Within r²SCAN, Lu2Rh3Cd (space group No. 164) is found to have an optical reflectivity R at 450 nm of 42 %, an optical reflectivity R at 550 nm of 52 %, an optical reflectivity R at 633 nm of 56 % and an optical reflectivity R at 650 nm of 57 %.